Simulation summary

Formula, Case, Method, Remark, Result
the reaction BH3* → BH2* + H* on Ru(0001) precovered with 11.8 F per nm², 1.02 nm² cell, r2SCAN+rVV10//rev-vdW-DF2, "the same calculation in rev-vdW-DF2 missed its lab check on clean surfaces' barriers; the barrier may be too high, as the path starts above the reactants' lowest state", reverse activation barrier from the separately adsorbed products 0.40 eV
gas-phase formation of WH₂F₄ and HF from WHF₅ and H₂ by protonolysis, -, transition-state theory with Eckart tunneling on r2SCAN-D4//ωB97X-D3(BJ), the same calculation in ωB97M-V missed its lab check on rates, "log10 of the rate constant in cm³ molecule⁻¹ s⁻¹ (100 °C, high-pressure limit) -27.2; log10 of the rate constant in cm³ molecule⁻¹ s⁻¹ (200 °C, high-pressure limit) -24.1; log10 of the rate constant in cm³ molecule⁻¹ s⁻¹ (300 °C, high-pressure limit) -22.0; log10 of the rate constant in cm³ molecule⁻¹ s⁻¹ (400 °C, high-pressure limit) -20.6"
interstitially incorporated Co in amorphous MgAl₂O₄, "charge +1, Fermi level at mid-gap, mean over cells' lowest sites", r2SCAN+rVV10 on r2SCAN geometries, not checked against measurements; a learned potential made the glass, solution energy (against bulk Co) 1.66 eV; solution energy (against a free Co atom) -3.23 eV
clean NiAl(110), "ordered monolayer of the carboxylic acid C12H24O2 (R-COOH → RCOO* + ½ H2, R = undecyl), 3.46 molecules per nm², 2 per cell", optB88-vdW on rev-vdW-DF2 geometries, not checked against measurements, "reaction energy per molecule (from the uncoated surface and the gas, negative if favourable) -2.78 eV"